With PET-OMat, by classical dynamics at 300 K, we obtain for calcium manganese oxide (CaMnO₃) (space group No. 167) (temperature: 1600) an αL(300 K) from MD with a universal MLIP of 17.7 ×10⁻⁶ K⁻¹.

With PET-OMat, by classical dynamics at 300 K, we obtain for Gd₃Ni₃Bi₄ intermetallic (space group No. 220) (temperature: 1200) an αL(300 K) from MD with a universal MLIP of 16.9 ×10⁻⁶ K⁻¹.

Calculations on SrSc2ThO6 (space group Pmc21) (temperature: 2400) with PET-MAD, by classical dynamics at 300 K yield an αL(300 K) from MD with a universal MLIP of 10.4 ×10⁻⁶ K⁻¹.

With PET-OMat, by classical dynamics at 300 K, we obtain for Na₂FeS₂O₈ (space group No. 15) (temperature: 1200) an αL(300 K) from MD with a universal MLIP of 24.0 ×10⁻⁶ K⁻¹.

With PET-MAD, by classical dynamics at 300 K, we obtain for hafnium nickel boride (Hf₃Ni₂₀B₆) (space group No. 225) (temperature: 1600) an αL(300 K) from MD with a universal MLIP of 12.5 ×10⁻⁶ K⁻¹.

With PET-OMat, by classical dynamics at 300 K, we obtain for TiFeCo₂ intermetallic (space group No. 225) (temperature: 1200) an αL(300 K) from MD with a universal MLIP of 8.1 ×10⁻⁶ K⁻¹.

With PET-MAD, by classical dynamics at 300 K, we obtain for yttrium nickel silicide (Y₄Ni₄Si₇) (space group No. 63) (temperature: 1600) an αL(300 K) from MD with a universal MLIP of 11.5 ×10⁻⁶ K⁻¹.

With PET-MAD, by classical dynamics at 300 K, we obtain for Zr15O2 (space group P-3) (temperature: 1200) an αL(300 K) from MD with a universal MLIP of 7.0 ×10⁻⁶ K⁻¹.